Calculated properties

formula & symmetry & system & method & remark & result \\
\hline
a-In-Zn-O (cation ratio In:Zn = 5:1) & - & O vacancy holding one H (charge +1) & r2SCAN & not checked against measurements; a learned potential made the glass; without the cell's charged background, about 0.2 eV higher per unit of positive charge; with the core hole its sign may differ; some sites include a lasting rearrangement of the glass & initial-state O 1s binding-energy shift (averaged over the O within 4 Å of the defect, relative to the same atoms without it, mean over 21 sites) 0.10 eV; initial-state O 1s binding-energy shift (averaged over the O within 4 Å of the defect, relative to the same atoms without it, lowest of 21 sites) -0.12 eV; initial-state O 1s binding-energy shift (averaged over the O within 4 Å of the defect, relative to the same atoms without it, highest of 21 sites) 0.20 eV \\
amorphous 1:4:1 indium-gallium-zinc oxide & - & O atom (bonded to 1 In and 3 Ga; to 1 In and 2 Ga without the defect; 2.65 Å from the defect) at an O vacancy holding two H (charge 0; as two H on metals; the missing O was bonded to 2 Ga and 1 Zn; nearest metals Ga at 1.8 Å, Ga at 2.4 Å, Zn at 2.6 Å, Ga at 3.0 Å and Ga at 3.6 Å) & LAK on r2SCAN geometries & such values missed their lab check; a learned potential made the glass; includes a lasting rearrangement of the glass & quadrupole coupling C_Q of ¹⁷O -1.66 MHz \\
amorphous 5:1:3 indium-gallium-zinc oxide & - & Ga atom (bonded to 4 O; to 5 O without the defect; 3.37 Å from the defect) at interstitial H (charge -1; as a hydroxyl; nearest metals Zn at 2.3 Å, In at 2.6 Å, Ga at 2.8 Å, In at 2.9 Å and Zn at 3.0 Å) & r2SCAN & not checked against measurements; a learned potential made the glass; it may ionize in a larger cell; metals trap two of the electrons, and in HSE06 such forms are almost never as stable as charge +1; without the cell's charged background, about 0.2 eV higher per unit of positive charge; with the core hole its sign may differ & initial-state Ga 1s binding-energy shift (relative to its element's mean in the defect-free film) -0.21 eV; initial-state Ga 1s binding-energy shift (relative to the same atom without the defect) 0.06 eV \\
beta-Ga2O3 & C2/m & Ge on Ga's site next to Mg on Ga's site, charge +1, spin 1/2, on the Ga site with 4 O at a mean 1.84 Å and the Ga site with 6 O at a mean 2.00 Å, about C1 symmetry, nucleus: Ga with 4 O at 1.82 to 1.90 Å, 1.9 Å from the atom with the most spin, the higher in isotropic coupling's size of 2 such & DD-PBE0 on HSE06 geometries & the isotropic part lacks core polarization & isotropic ⁶⁹Ga hyperfine coupling a -56.9 MHz; axial ⁶⁹Ga hyperfine coupling b (A∥ = a + 2b) -0.79 MHz \\
hydrogenated amorphous silicon, with 10% H (modelled as H12Si108) & - & reaction Si-H + HCl → Si-Cl + H2 of one molecule with one Si-H bond, at one 1.5 Å bond picked for a low product, with the attacked Si bonded to 1 H and 3 Si, and the leaving H to 1 Si, with the molecule beside it, before it reacts & r2SCAN+rVV10 & a learned potential made the glass & Bader charge of the attacked Si 0.73 e; Bader charge of the leaving H -0.62 e; Bader charge of the molecule's Cl -0.34 e; Bader charge of the transferred H 0.28 e \\
wurtzite GaN & P6$_3$mc & nearest-neighbor $\mathrm{Be_{Ga}}$–$\mathrm{V_{Ga}}$ pair, spin state with total moment 2 μB for defect charge +2 and 1 μB for defect charge +1 & r2SCAN & the same atoms are lower as another defect; from an extrapolated curve; such values missed their lab check & relaxation energy (charge +2, from the geometry of charge +1) 0.58 eV; Huang Rhys factor (charge +2, from the geometry of charge +1) 15 \\
N at the Σ13 (510)[001] symmetric tilt grain boundary in bcc W & - & 1.3 solute atoms per nm² & PBEsol & the same calculation in r2SCAN missed its lab check & segregation energy from its most stable site in bulk W (negative if bound) (most stable site) -2.56 eV \\
a 5-atom Ni cluster on β-Si3N4(10-10) with 4.5 NH2 and 4.5 NH per nm² & - & lowest form found, unreacted with the surface & PBEsol & the same calculation in r2SCAN+rVV10 missed its lab check; may include a change of the surface itself; an atom lies within the surface; rests on an intact structure that is metastable against reacting with the surface; the program warned about an electronic state & binding energy per atom against isolated adatoms (positive if bound) 1.00 eV; energy to detach one atom as an isolated adatom 1.86 eV \\
clean Y$_2$O$_3$(111) surface of the bixbyite phase & - & reaction YCl3(py)* + pyridine(g) → YCl3(py)2* (py = pyridine) at a top Y atom (originally bonded to 5 O), surface area of 1.94 nm² per cell & ωB97M-V//r2SCAN+rVV10 & not checked against measurements; a state may be metastable & reaction energy of the ligand's uptake -0.68 eV \\
gaseous Se(OEt)2 & - & name: diethoxoselenium & binary-encounter-Bethe (BEB) theory on G0W0 levels//ωB97X-D3(BJ) & not checked against measurements & electron-impact ionization rate coefficient (Maxwellian electrons, kT = 2 eV) 5.4e-16 m³/s; electron-impact ionization rate coefficient (Maxwellian electrons, kT = 3 eV) 4e-15 m³/s; electron-impact ionization rate coefficient (Maxwellian electrons, kT = 5 eV) 2.5e-14 m³/s; electron-impact ionization rate coefficient (Maxwellian electrons, kT = 10 eV) 1.3e-13 m³/s \\
NiSi$_2$ & - & open step edge parallel to [11-2] between (111) terraces, fluorite-type, stepped (597) surface, no reconstruction, full Si-Ni-Si terrace termination, terrace width = 13.3 Å, step height = 1 layer, minimum-energy edge (PBEsol, mid-range μ), CN_min = 5 (Si), stoichiometric, values for Si with CN = 5 (r$_{cut}$ = 2.80 Å) & PBEsol & - & outward displacement from the bulk site (normal to the vicinal surface) -0.08 Å; mean change in its bond lengths from the bulk -2.7 % \\
wurtzite AlN & - & nearest-neighbor $\mathrm{C_{N}}$–$\mathrm{Sc_{Al}}$ pair, charge +3, atom: Al with 4 N at 1.81 to 2.34 Å and 1 C at 2.00 Å, 2.0 Å from the defect & r2SCAN ΔSCF & such values missed their lab check, which had only other elements; an unsure alignment & core-level Al 2p binding-energy shift (relative to the perfect crystal) 1.59 eV; initial-state part of the Al 2p shift (relative to the perfect crystal) 1.72 eV \\
amorphous In-Ga oxide (In:Ga = 3:1) & - & O atom (bonded to 1 In and 2 Ga; 3.16 Å from the defect) at an O vacancy with one H 2.6 Å away (charge -1; as H on metal; the missing O was bonded to 3 In; the metals nearest to the vacant site are In at 1.6 Å, In at 2.2 Å, In at 2.5 Å, In at 2.8 Å and Ga at 3.0 Å) & r2SCAN & not checked against measurements; a learned potential made the glass; it may ionize in a larger cell; metals trap two of the electrons, and in HSE06 such forms are almost never as stable as charge +1; without the cell's charged background, about 0.2 eV higher per unit of positive charge; with the core hole its sign may differ & initial-state O 1s binding-energy shift (relative to its element's mean in the defect-free film) 0.14 eV; initial-state O 1s binding-energy shift (relative to the same atom without the defect) -0.09 eV \\
monoclinic HfO$_2$ & - & nearest-neighbor $\mathrm{Y_{Hf}}$–$\mathrm{Cu_{i}}$ pair, charge +1, spin 1/2, about C1 symmetry, nucleus: O with 1 Cu at 1.91 Å and 3 Hf at 2.13 to 2.19 Å, 1.91 Å from the atom with the most spin & PBEsol on HSE06 geometries & - & isotropic ¹⁷O hyperfine coupling a -27.0 MHz; axial ¹⁷O hyperfine coupling b (A∥ = a + 2b) -19.1 MHz; quadrupole coupling eQVzz/h of ¹⁷O -3.59 MHz; net spin on the atom (in its Voronoi cell) 0.114 electrons \\
Al–Cp bond cleavage in adsorbed Al(CH$_3$CH(CH$_2$)CH$_3$)(Cp) that leaves both Al(CH$_3$CH(CH$_2$)CH$_3$) and Cp bound to Al/Ru-terminated RuAl(110) & - & - & harmonic transition-state theory on optB88-vdW//rev-vdW-DF2 & the same calculation in rev-vdW-DF2 missed its lab check on barriers; an adsorbate's ring lies on the surface, and has nearly left its metal & log10 of the forward rate constant in s⁻¹ (200 °C) 12.0; log10 of the forward rate constant in s⁻¹ (300 °C) 12.2; log10 of the forward rate constant in s⁻¹ (400 °C) 12.4 \\
ordered In$_{0.75}$Al$_{0.25}$As & P-43m & $\mathrm{Au_{In}}$ defect, ordered alloy & r2SCAN+rVV10 with HSE06 band edges & spin-orbit coupling matters here, and is left out; less sure for a partly filled d or f shell & transition level above valence band (0/-1) 0.61 eV; transition level below conduction band (0/-1) 0.43 eV \\
diamond-cubic Ge & Fd-3m & As on Ge's site next to a vacancy of Ge, at the measured lattice, charge 0, spin 1/2, about Cs symmetry, nucleus: Ge with 3 Ge at 2.47 to 2.55 Å, 3.52 Å from the atom with the most spin, mean of 2 alike & PBEsol on HSE06 geometries & probably depends on the cell's size; sensitive to the k-mesh & net spin on the atom (in its Voronoi cell) 0.040 electrons \\
reaction CpIn(g) + N$_2$H$_4$(g) → In(NH$_2$NH)(g) + C5H6(g) & - & - & PW6B95-D3(BJ)//ωB97X-D3(BJ) & - & reaction enthalpy at 298 K 119.6 kJ/mol \\
hydroxylated α-cristobalite SiO$_2$(101) (single silanols, 4.9 OH/nm²) & - & reaction O-InMe2* + H2O2 → O-InMe(OMe)* + H2O (oxidant's insertion; following O-H* + InMe3 → O-InMe2* + CH4; the grafted In is bonded to one O and one OH of the surface), in-plane supercell area of 1.63 nm² & r2SCAN+rVV10 & other bonds change too & zero-point correction to the activation barrier (from the adsorbed state) -0.10 eV; zero-point correction to the transition-state energy (relative to the separated reactants) -0.01 eV; zero-point correction to the reaction energy (from the separated reactants to the separated products) 0.00 eV \\
polar orthorhombic (Pca21) Hf$_{0.5}$Zr$_{0.5}$O$_2$ with Sr on 6.25% of the cation sites and compensating vacancies on 3.12% of the O sites & - & (001) growth plane, +2% biaxial strain, disorder represented by a single quasi-random Hf$_{15}$Zr$_{15}$Sr$_2$O$_{62}$ supercell & PBEsol & not checked against measurements & theoretical band gap (counting any defect levels) 3.47 eV \\
hexagonal La$_2$O$_3$ & P-3m1 & $\mathrm{Ni_{La}}$ defect, charge -1, spin 1, about C3v symmetry, nucleus: O with 5 La at 2.41 to 2.81 Å, 3.56 Å from the atom with the most spin, mean of 3 alike & HSE06 & - & isotropic ¹⁷O hyperfine coupling a -0.44 MHz; axial ¹⁷O hyperfine coupling b (A∥ = a + 2b) -0.45 MHz; quadrupole coupling eQVzz/h of ¹⁷O 1.40 MHz; field-gradient asymmetry η 0.15; net spin on the atom (in its Voronoi cell) 0.003 electrons; net p spin on the atom (in its PAW sphere) 0.002 electrons \\
Hf-doped layered hexagonal AlN with charge-compensating cation vacancies (Hf on 6.25%, vacancies on 2.08% of cation sites), layers held flat & - & film constrained in plane to the (0001) net of the wurtzite phase, equibiaxial strain +1%, alloy modeled by one Al$_{44}$Hf$_3$N$_{48}$ SQS & LDA & not checked against measurements & lattice constant a 3.154 Å; lattice constant c 4.376 Å \\
gaseous TaF4(SMe) & - & name: tetrafluoro(methanethiolato)tantalum & binary-encounter-Bethe (BEB) theory on G0W0 levels//ωB97X-D3(BJ) & not checked against measurements & electron-impact ionization rate coefficient (Maxwellian electrons, kT = 2 eV) 1.9e-16 m³/s; electron-impact ionization rate coefficient (Maxwellian electrons, kT = 3 eV) 1.8e-15 m³/s; electron-impact ionization rate coefficient (Maxwellian electrons, kT = 5 eV) 1.4e-14 m³/s; electron-impact ionization rate coefficient (Maxwellian electrons, kT = 10 eV) 8.3e-14 m³/s \\
Ti & P6$_3$/mmc & substrate-free layer, 0.51 nm thick, parallel to the (10-10) plane, 4-atomic-layer slab, Ti-terminated on both sides with an unrelaxed first interlayer spacing of 0.85 Å & r2SCAN & this method missed its lab check on elements' work functions; magnetic here, unlike the bulk, perhaps spuriously & work function 3.97 eV \\
rutile GeO$_2$ & P4$_2$/mnm & $\mathrm{W_{Ge}}$ defect, spin state with total moment 1 μB for defect charge +1 and 2 μB for defect charge 0 & HSE06 + one-dimensional multiphonon theory & other routes probably dominate; depends on where the coupling is taken; such values missed their lab check badly, and real capture can be far faster & direct multiphonon capture cross-section at 300 K (electron capture at charge +1) 3.5e-19 cm²; direct multiphonon capture cross-section at 150 K (electron capture at charge +1) 6.6e-19 cm²; direct multiphonon capture cross-section at 450 K (electron capture at charge +1) 2.6e-19 cm²; direct multiphonon capture coefficient at 300 K (electron capture at charge +1) 7.9e-12 cm³/s; activation energy of the capture cross-section near 300 K (electron capture at charge +1) -0.02 eV \\
aqueous-phase reaction of NH$_2$O⁻ with Si(SiH$_3$)$_3$-SiH$_3$ (Si cluster model) that breaks the Si-Si bond & - & 3 added explicit waters, c(etchant) = 1 mol/L, along the associative path & LC-ωPBE-D3(BJ)/SMD//B3LYP-D4 & this method missed its lab check; the change with temperature is unreliable & log10 of the Eyring rate per bond in s⁻¹ (80 °C, 1 mol/L of etchant) -4.4 \\
reaction W((CH3)3CN)2(N(CH3)2)2(g) + 3 SiH2Cl2(g) → WSi2(s) + 2 CH3C(CH2)CH3(g) + 2 CH3NCH2(g) + SiCl2(g) + 4 HCl(g) + 2 NH3(g) & - & - & ωB97M-V with measured sublimation enthalpies and rev-vdW-DF2's formation energy of the solid & this method missed its lab check & reaction enthalpy at 298 K 5.05 eV \\
amorphous In-Ga-Zn oxide (In:Ga:Zn = 1:3:2) & - & O atom (bonded to 1 Ga and 2 Zn; to 1 Ga and 3 Zn without the defect; 3.08 Å from the defect) at an O vacancy with one H 3.6 Å away (charge -1; as H on metal; the missing O was bonded to 1 Ga and 3 Zn; the metals nearest to the vacant site are Zn at 1.2 Å, Ga at 1.6 Å, Zn at 2.4 Å, Ga at 3.0 Å and Ga at 3.5 Å) & HSE06 on r2SCAN geometries & such values missed their lab check; a learned potential made the glass; metals trap two of the electrons, and in HSE06 such forms are almost never as stable as charge +1 & quadrupole coupling C_Q of ¹⁷O 6.24 MHz \\
bare θ-TaN(0001), ending in Ta & - & ordered monolayer of the amine C12H27N (R-NH2 → RNH2*, R = dodecyl), 4.48 molecules per nm², 1 per cell & rev-vdW-DF2 & this kind of calculation missed its lab check & monolayer thickness (from the uncoated surface's top atom to the molecules', not counting H) 14.6 Å \\
Ni$_2$Al$_3$ & P-3m1 & vacancy-assisted molybdenum migration, replacing nickel, with a nickel-site vacancy as its partner & RPBE on r2SCAN geometries & not checked against measurements; an upper bound; activation energies built on it missed their lab check & migration barrier (within the (001) plane) 2.25 eV; upper bound on the migration barrier (in all three dimensions) 2.90 eV; top of the highest hop in which the guest moves (above the lowest guest-vacancy pair) 1.94 eV \\
perovskite BaTiO3 with 1 Zn for Ti and 2 La for Ba in 8 formula units & - & lowest arrangement found, stress-free, space group Cm, pseudocubic axes a ≤ b ≤ c & LDA & the same calculation in r2SCAN+rVV10 missed its lab check; the cell is polar, so this may be a frozen ferroelectric's response & soft-mode frequency along a 49 cm-1; soft-mode frequency along b 147 cm-1; soft-mode frequency along c 147 cm-1; soft-mode share of the ionic permittivity along a 0.84; soft-mode share of the ionic permittivity along b 0.14; soft-mode share of the ionic permittivity along c 0.14 \\
amorphous 5:1:6 indium-gallium-zinc oxide & - & O atom (bonded to 2 In and 1 Zn; 3.51 Å from the defect) at an O vacancy (charge 0; the missing O was bonded to 4 Zn; nearest metals Zn at 1.5 Å, Zn at 1.6 Å, Zn at 1.7 Å, Zn at 2.9 Å and Zn at 3.2 Å) & HSE06 on r2SCAN geometries & such values missed their lab check; a learned potential made the glass; the sign means little, as η is near 1 & quadrupole coupling C_Q of ¹⁷O 5.04 MHz \\